DFT results

Q: What does HSE12s give for Zn2ScLa (P4/mmm)?
A: The density of states within about 0.4 eV of the Fermi energy is 0.753 states/eV per atom.

Task: estimate the rMS-RPBEl result for a 2D sheet of TeAsI (P2_1/m) (2 layers thick).
Answer: E_vac − E_CBM 4.18 eV

Q: What does BEEF-vdW give for the (100) facet of VCdO3 (Pnma) (t_film = 7.1 Å)?
A: The ionisation energy is 3.84 eV.

Q: What does PBEsol give for a neutral F interstitial in Ga4AlP4As (I-4) (30-atom cell, from the pure elements)?
A: The ΔE_f is -1.20 eV.